Simulation summary

Q: What does r2SCAN give for a neutral missing La atom (VLa) (15-fold site) in GeLa$_3$Pt$_3$ (space group P-1) (periodic cell with 28 atoms)?
A: The D(E) averaged from about 0.4 eV below to about 0.4 eV above E$_F$ is 0.708 states/eV per atom.

Task: estimate the r2SCAN result for a neutral Mo vacancy in NbW6Mo (space group P4/mmm) (32-atom cell, from the pure elements).
Answer: formation energy E$_f$ 4.12 eV

Task: estimate the MS-PBEl result for a Sb atom occupying a Te lattice site (SbTe) (site 2 of 7) in Ge$_5$SeSn$_3$Te$_7$ (space group P1) (1 out of 14) (remark: doubtful: it includes the strain energy of another functional's geometry).
Answer: substitutional energy 0.48 eV

Q: What does r2SCAN give for CoPtNiCuAl4 (space group I4mm)?
A: The volumetric mass density is 7.909 g/cc, the average nearest-neighbor distance is 2.524 Å, the a is 4.156 Å, the c is 23.54 Å, the average distance between Co and its 8 nearest neighbours is 2.564 Å and the average distance between Pt and its 8 nearest neighbours is 2.564 Å.